Computed values

| Formula | System | Functional | Remark | Isotropic ²⁹Si hyperfine coupling a [MHz] | Axial ²⁹Si hyperfine coupling b (A∥ = a + 2b) [MHz] |
|---|---|---|---|---|---|
| silicon-I | pair made of a substitutional arsenic impurity and a substitutional zinc impurity, charge 0, spin 1/2, about Cs symmetry, nucleus: Si with 4 Si at 2.36 to 2.37 Å, 2.36 Å from the atom with the most spin, mean of 2 alike | DD-PBE0 on HSE06 geometries | the isotropic part lacks core polarization | -7.27 | -4.76 |